Calculated properties

Cu₂SrSi₂ (I4/mmm, no. 139), (101)-oriented surface / r2SCAN / work function: 2.30 eV
In2TeS2 (Cc), wavelength: 248 / HSE06 with independent particles, at long wavelengths / HSE06 independent-particle refractive index in the long-wavelength limit: 2.56 / Δn(ω→0) (IPA on HSE06 bands): 0.195
tetragonal VPbO₃ / r²SCAN, with HSE06's ε∞ / total (electronic + ionic) dielectric constant: 15.8
Sn₄Ni₃Th₃ (I4̄3d, no. 220) / r²SCAN, from the optical spectrum / Drude plasma frequency: 1.48 eV
TlTeI₃ (P2₁/c, no. 14) / HSEsol / calculated Eg: 1.63 eV
Cs₂MnCl₄ (cesium tetrachloromanganate(II)) (I4/mmm, no. 139) / r²SCAN+U+rVV10 / ρ: 3.51 g/cm³ / energy relative to competing phases: -3 meV atom⁻¹
HfBa₂S₄ (I4/mmm, no. 139) / HSE06+D3 / V/N: 26.4 Å3/atom
ordered Ge₀.₅Si₀.₅O₂ (I4̄, no. 82) / at 0 K, r²SCAN / maximum clamped Pockels coefficient r^S: 1.72 pm/V / largest clamped electro-optic figure of merit n³r/ε with ε along the field: 1.48 pm/V / n³r^S in the optimum orientation: 6.3 pm/V